{"compound": "Sc2Pd2Tl", "space_group": "Cmmm", "method": "Meep, on r2SCAN", "wire-grid polarisation extinction ratio for 365 nm light [dB]": 29.5, "WGP transmittance at 365 nm [%]": 65}
{"compound": "AgTe2", "space_group": "Pa-3", "method": "r2SCAN+rVV10", "volume [Å³ per atom]": 28.1}
{"compound": "MgHfN2", "space_group": "I41/amd", "method": "r2SCAN's bands fitted to HSE06's (with spin-orbit coupling)", "band-gap energy of the bands employed, from HSE06 with spin-orbit coupling (SOC) [eV]": 1.72}
{"compound": "Y2SiTe", "space_group": "R-3m", "method": "Boltzmann equation in r2SCAN+rVV10", "remark": "without scattering by electrons; metallic, and in good metals electrons carry most of the heat; the lattice part leaves out scattering by electrons, so may be too high", "max/min LTC anisotropy at 300 K (DFT-r2SCAN + BTE)": 1.08, "lattice thermal conductivity along the least conductive direction at 300 K (BTE, r2SCAN) [W/mK]": 14.68, "Tr(κL)/3 at 300 K from DFT (r2SCAN) and the Boltzmann transport equation [W/mK]": 15.09, "mean phonon thermal conductivity κph at 300 K and 20 nm grain size calculated using r2SCAN with van der Waals corrections [W/mK]": 4.92}
{"compound": "LiZn2InTe4", "space_group": "I-42m", "method": "r2SCAN+rVV10", "G [GPa]": 17, "Young's modulus E [GPa]": 45}
{"compound": "Ca2TiSnO6", "space_group": "P21/c", "method": "r2SCAN", "net spin moment [μ_B/atom]": 0.00}
{"compound": "Ca3ZnO", "space_group": "I4/mcm", "system": "(100)-oriented surface", "method": "r2SCAN", "WF [eV]": 2.64}
{"compound": "YFe6Ga6", "space_group": "Immm", "method": "PBEsol", "average transport spin polarization P (phonon scattering only) [%]": 57, "phonon-limited current spin polarization P, maximized over direction [%]": 77, "absolute value of the average spin polarisation of the phonon-limited current [%]": 57, "ρel-ph (T = 300 K, lowest-resistivity direction) [μΩ-cm]": 11.66}
{"compound": "Y2SCl2", "space_group": "R-3m", "method": "isotropic Eliashberg theory in r2SCAN", "superconducting transition temperature from isotropic Eliashberg theory [K]": 3.6}
{"compound": "Cu3Ga", "space_group": "I4/mmm", "method": "r2SCAN", "ρ [g/cc]": 8.91, "decomposition energy ΔEd (compound minus competing phases) [meV/atom]": 7, "cohesive energy of the solid [eV/atom]": 3.73, "total DOS at the Fermi energy [per eV per atom]": 0.28}
{"compound": "Hf3Ge", "space_group": "P42/n", "method": "r2SCAN", "K0 [GPa]": 130}
{"compound": "La3Hg13", "space_group": "Amm2", "system": "wavelength: 350, thickness: 10", "method": "PBEsol", "b* (yellowness/blueness)": 3, "CIELAB chroma": 4, "fraction of incident solar radiation absorbed by a flat surface [%]": 31, "visible light transmission (VLT) at 10 nm film thickness [%]": 27, "spectral width of the hyperbolic region [eV]": 0.00, "difference in %R between polarizations (λ = 350 nm) [points]": 17}
{"compound": "InGaN2", "space_group": "Pmc21", "method": "r2SCAN", "ρ [g/cc]": 6.61, "decomposition energy ΔEd (compound minus competing phases) [meV/atom]": 33, "cohesive energy of the solid [eV/atom]": 4.05}
{"compound": "MgHgSi2P4", "space_group": "I-4", "method": "HSE06", "calculated lowest direct bandgap [eV]": 2.20}
{"compound": "ordered CdTe0.8S0.2", "space_group": "Imm2", "method": "r2SCAN+rVV10", "net spin moment [μ_B/atom]": 0.00}
{"compound": "kesterite-type Ag2ZnGeS4", "system": "(121)-oriented surface", "method": "r2SCAN", "specific surface energy [J m⁻²]": 0.49}